{"formula": "EtCp adsorbed on Ni/Si-terminated NiSi(111) precovered with 1.3 (EtCp) per nm²", "case": "1.54 nm² surface supercell", "xc": "rev-vdW-DF2", "sum of net atomic Bader charges over the adsorbate [e]": -1.73, "ΔΦ_ads [eV]": -0.07, "harmonic ν_max of the adsorbate [cm^-1]": 3089}
{"formula": "H2 adsorbed on Co/Si-terminated CoSi(100) precovered with 13.7 Si per nm²", "case": "1.17 nm² cell", "xc": "rev-vdW-DF2", "sum of net atomic Bader charges over the adsorbate [e]": -0.01, "ΔΦ_ads [eV]": -0.01, "harmonic ν_max of the adsorbate [cm^-1]": 4265}
{"formula": "N2H4 adsorbed on Ru(0001) precovered with 1.9 (MeCp) per nm²", "case": "1.59 nm² cell", "xc": "rev-vdW-DF2", "sum of net atomic Bader charges over the adsorbate [e]": 0.08, "ΔΦ_ads [eV]": -0.09, "harmonic ν_max of the adsorbate [cm^-1]": 3375}
{"formula": "CF3C(O)O/Rh(100)", "xc": "rev-vdW-DF2", "sum of net atomic Bader charges over the adsorbate [e]": -0.58, "ΔΦ (after minus before adsorption) at one adsorbate per 1.16 nm² [eV]": 0.34, "harmonic ν_max of the adsorbate [cm^-1]": 1536}